Task: estimate the DFT-HSE06 result for Ga on Cd's site in CdGaAsS (R3m).
Answer: (0/+) donor level above the valence band 1.39 eV and donor ionization energy (0/+) 0.00 eV